According to HSE06 on r2SCAN geometries, an O atom (bonded to 3 In and 1 Zn at 2.03 to 2.31 Å) in amorphous InGaZnO4 (cooled at 3 K/ps) (defect-free, quenched sample 7) (remark: such values missed their lab check; a learned potential made the glass) has a quadrupole coupling C_Q of ¹⁷O of -2.97 MHz. According to r2SCAN, an O atom (of a hydroxyl; neighbours In at 2.23 Å (which has 6 O), In at 2.28 Å (6 O), In at 2.38 Å (6 O), In at 2.58 Å (6 O); H at 0.970 Å; 0.97 Å from the defect) at interstitial H (charge +1; as a hydroxyl; nearest metals In at 2.5 Å, In at 2.5 Å, In at 2.6 Å, In at 2.7 Å and In at 2.8 Å) in amorphous In2O3 (remark: such values missed their lab check; a learned potential made the glass) has a quadrupole coupling C_Q of ¹⁷O of -4.82 MHz and a field-gradient asymmetry η of 0.09. At the LAK on r2SCAN geometries level, an O atom (bonded to 2 In and 2 Zn; 2.95 Å from the defect) at an O vacancy holding one H (charge +1; as H on metal; the missing O was bonded to 2 In and 2 Ga; nearest metals Ga at 1.8 Å, Ga at 2.1 Å, In at 2.5 Å, In at 2.5 Å and Zn at 3.2 Å) in amorphous In-Ga-Zn oxide (In:Ga:Zn = 4:2:3) (remark: such values missed their lab check; a learned potential made the glass) shows a quadrupole coupling C_Q of ¹⁷O of -2.02 MHz. At the LAK on r2SCAN geometries level, an O atom (of a hydroxyl; neighbours In at 2.18 Å (which has 6 O), In at 2.30 Å (6 O), In at 2.42 Å (5 O); H at 0.972 Å; 0.97 Å from the defect) at interstitial H (charge -1; as a hydroxyl; nearest metals In at 2.7 Å, In at 2.8 Å, In at 2.9 Å, In at 3.0 Å and Zn at 3.1 Å) in amorphous indium gallium zinc oxide with an atomic ratio of In:Ga:Zn = 3:1:1 (remark: such values missed their lab check; a learned potential made the glass; metals trap two of the electrons, and in HSE06 such forms are almost never as stable as charge +1; includes a lasting rearrangement of the glass) shows a quadrupole coupling C_Q of ¹⁷O of -7.09 MHz and a field-gradient asymmetry η of 0.26. According to r2SCAN with semicore states, an O atom (bonded to 1 In and 3 Zn at 1.96 to 2.15 Å) in a-In-Zn-O (cation ratio In:Zn = 1:2) (quenched structure 1, no defects) (remark: such values missed their lab check; a learned potential made the glass) has a quadrupole coupling C_Q of ¹⁷O of -1.33 MHz. According to LAK on r2SCAN geometries, an O atom (bonded to 3 In and 1 Ga; 3.10 Å from the defect) at interstitial H (charge +1; as a hydroxyl; nearest metals In at 2.4 Å, In at 2.8 Å, In at 2.8 Å, In at 2.9 Å and Ga at 3.0 Å) in amorphous indium gallium zinc oxide with an atomic ratio of In:Ga:Zn = 4:1:1 (remark: such values missed their lab check; a learned potential made the glass; the sign means little, as η is near 1) has a quadrupole coupling C_Q of ¹⁷O of 2.34 MHz. According to r2SCAN with semicore states, an O atom (bonded to 2 In and 2 Zn at 1.90 to 2.24 Å) in amorphous In-Zn oxide (In:Zn = 1:1) (defect-free, quenched sample 3) (remark: such values missed their lab check; a learned potential made the glass) has a quadrupole coupling C_Q of ¹⁷O of -1.60 MHz. According to HSE06 on r2SCAN geometries, an O atom (bonded to 1 In and 2 Ga; 2.93 Å from the defect) at interstitial H (charge -1; as a hydroxyl; nearest metals Ga at 2.6 Å, In at 2.6 Å, In at 2.6 Å, In at 2.7 Å and In at 3.2 Å) in a-In-Ga-O (cation ratio In:Ga = 1:1) (remark: such values missed their lab check; a learned potential made the glass; it may ionize in a larger cell; metals trap two of the electrons, and in HSE06 such forms are almost never as stable as charge +1) has a quadrupole coupling C_Q of ¹⁷O of 6.13 MHz. At the r2SCAN level, an O atom (bonded to 1 In and 2 Ga; 3.17 Å from the defect) at interstitial H (charge +1; as a hydroxyl; nearest metals Ga at 2.5 Å, Ga at 2.5 Å, Ga at 2.7 Å, Ga at 2.8 Å and Ga at 3.1 Å) in a-In-Ga-O (cation ratio In:Ga = 1:5) (remark: such values missed their lab check; a learned potential made the glass) shows a quadrupole coupling C_Q of ¹⁷O of 5.55 MHz and a field-gradient asymmetry η of 0.69. According to r2SCAN with semicore states, an O atom (bonded to 1 In and 3 Ga at 1.86 to 2.61 Å) in amorphous In-Ga-Zn oxide (In:Ga:Zn = 2:2:1) (defect-free, quenched sample 6) (remark: such values missed their lab check; a learned potential made the glass) has a quadrupole coupling C_Q of ¹⁷O of 4.58 MHz. At the r2SCAN level, an O atom (bonded to 2 In, 1 Ga and 1 Zn; 2.51 Å from the defect) at an O vacancy (charge 0; the missing O was bonded to 2 Ga and 1 Zn; nearest metals Ga at 1.4 Å, Ga at 1.5 Å, Zn at 2.1 Å, Ga at 2.8 Å and Ga at 3.7 Å) in amorphous indium gallium zinc oxide with an atomic ratio of In:Ga:Zn = 2:1:1 (remark: such values missed their lab check; a learned potential made the glass) shows a quadrupole coupling C_Q of ¹⁷O of 4.08 MHz and a field-gradient asymmetry η of 0.72. At the LAK on r2SCAN geometries level, an O atom (bonded to 2 Ga and 1 Zn; 2.53 Å from the defect) at an O vacancy holding one H (charge -1; as H on metal; the missing O was bonded to 2 Ga and 2 Zn; nearest metals Ga at 1.5 Å, Ga at 1.6 Å, Zn at 1.9 Å, Zn at 2.4 Å and Zn at 2.9 Å) in a-Ga-Zn-O (cation ratio Ga:Zn = 1:1) (remark: such values missed their lab check; a learned potential made the glass; metals trap two of the electrons, and in HSE06 such forms are almost never as stable as charge +1) shows a quadrupole coupling C_Q of ¹⁷O of 5.25 MHz. At the LAK on r2SCAN geometries level, an O atom (bonded to 1 In and 2 Ga; 3.78 Å from the defect) at interstitial H (charge -1; as a hydroxyl; nearest metals Ga at 2.5 Å, In at 2.6 Å, Ga at 2.6 Å, In at 2.8 Å and Ga at 2.9 Å) in a-In-Ga-O (cation ratio In:Ga = 1:2) (remark: such values missed their lab check; a learned potential made the glass; metals trap two of the electrons, and in HSE06 such forms are almost never as stable as charge +1; includes a lasting rearrangement of the glass) shows a quadrupole coupling C_Q of ¹⁷O of 5.91 MHz. According to LAK on r2SCAN geometries, an O atom (bonded to 1 In, 1 Ga and 2 Zn; 2.54 Å from the defect) at an O vacancy holding one H (charge -1; as H on metal; the missing O was bonded to 1 Ga and 3 Zn; nearest metals Ga at 1.6 Å, Zn at 1.6 Å, Ga at 2.0 Å, Ga at 3.2 Å and Ga at 3.3 Å) in amorphous In-Ga-Zn oxide (In:Ga:Zn = 1:3:2) (remark: such values missed their lab check; a learned potential made the glass; it may ionize in a larger cell; metals trap two of the electrons, and in HSE06 such forms are almost never as stable as charge +1; the sign means little, as η is near 1) has a quadrupole coupling C_Q of ¹⁷O of -3.20 MHz. According to r2SCAN with semicore states, an O atom (bonded to 4 Zn at 1.93 to 2.08 Å) in amorphous Ga-Zn oxide (Ga:Zn = 1:2) (defect-free, quenched sample 1) (remark: such values missed their lab check; a learned potential made the glass; the sign means little, as η is near 1) has a quadrupole coupling C_Q of ¹⁷O of 2.07 MHz. According to LAK on r2SCAN geometries, an O atom (bonded to 3 In and 1 Zn; 2.91 Å from the defect) at interstitial H (charge -1; as H on metal; nearest metals Zn at 1.8 Å, In at 1.9 Å, In at 2.8 Å, Zn at 3.1 Å and Ga at 3.3 Å) in amorphous indium gallium zinc oxide with an atomic ratio of In:Ga:Zn = 3:1:2 (remark: such values missed their lab check; a learned potential made the glass; usually not the lowest form at this charge) has a quadrupole coupling C_Q of ¹⁷O of -2.66 MHz.